Simulation summary

crystal	symmetry	theory	remark	highest optical phonon frequency at Γ [cm⁻¹]
RbCdP	P63/mmc	vdW-DF	without LO-TO splitting	238